Iridium-193 Mössbauer spectra of Ag₃IrI₂Cl₆ (C2/m, monoclinic) was studied in r2SCAN+rVV10, where its isomer shift at Ir nuclei with respect to a metallic Ir absorber equals -1.38 mm/s. Iridium-193 Mössbauer spectra of CoIrSb₂ (P3̄m1, trigonal) was studied in r²SCAN, where its isomer shift at Ir nuclei with respect to a metallic Ir absorber equals -0.20 mm/s.